* C18H14Br4 [P-1]: r2SCAN+rVV10 formation enthalpy 0.08 eV atom⁻¹
* Zr2SnN [R-3m]: r2SCAN meta-GGA formation enthalpy -1.16 eV atom⁻¹
* Li2ScSbO [P4/mmm]: r2SCAN meta-GGA formation enthalpy -1.77 eV atom⁻¹
* C13H20O3 [P-1]: r2SCAN+rVV10 formation enthalpy -0.28 eV atom⁻¹
* Er2YbSe4 [Pnma]: r2SCAN+rVV10 formation enthalpy -2.22 eV atom⁻¹
* CeNbGe3 [P63/mmc]: r2SCAN meta-GGA formation enthalpy -0.63 eV atom⁻¹
* BaScAu2Sb2 [P-3m1]: r2SCAN+rVV10 formation enthalpy -0.84 eV atom⁻¹
* La3YCu4 [P4/mmm]: r2SCAN meta-GGA formation enthalpy -0.13 eV atom⁻¹
* UCo3 [R-3m]: r2SCAN meta-GGA formation enthalpy -0.06 eV atom⁻¹
* RbAgBaBr4 [P21/m]: r2SCAN+rVV10 formation enthalpy -1.75 eV atom⁻¹
* CuMnAsO6 [P-31c]: r2SCAN+U formation enthalpy -1.24 eV atom⁻¹
* Ba3Sb2P [P-62m]: r2SCAN+rVV10 formation enthalpy -1.22 eV atom⁻¹
* CaCe2Se2F4 [I4/mmm]: r2SCAN meta-GGA formation enthalpy -3.56 eV atom⁻¹
* Ti2B3 [Cmcm]: r2SCAN meta-GGA formation enthalpy -1.03 eV atom⁻¹
* Zr2Ti4In3 [C2/m]: r2SCAN meta-GGA formation enthalpy -0.20 eV atom⁻¹
* Na4Cd3Se5 [Pnma]: r2SCAN+rVV10 formation enthalpy -1.03 eV atom⁻¹
* LaAuZn2 [F-43m]: r2SCAN meta-GGA formation enthalpy -0.43 eV atom⁻¹
* Li3RhF6 [R-3]: r2SCAN meta-GGA formation enthalpy -2.63 eV atom⁻¹
* Zr3InN [C2/m]: r2SCAN meta-GGA formation enthalpy -0.99 eV atom⁻¹
* NaLi(NO3)2 [C2/c]: r2SCAN meta-GGA formation enthalpy -0.98 eV atom⁻¹
* TaNiRuRh [Pmmm]: r2SCAN meta-GGA formation enthalpy -0.41 eV atom⁻¹
* MgHfPt2 [Fm-3m]: r2SCAN meta-GGA formation enthalpy -1.06 eV atom⁻¹
* Rb2Na3ReO6 [C2/m]: r2SCAN meta-GGA formation enthalpy -1.81 eV atom⁻¹
* TiRhSn [P-62m]: r2SCAN meta-GGA formation enthalpy -0.62 eV atom⁻¹